Calculated properties

[SevenNet-0 (machine-learned potential)] TiGaCl₆ (R-3, No. 148) (remark: without LO-TO splitting): highest phonon wavenumber at q = 0 (without LO–TO splitting) = 250 cm^-1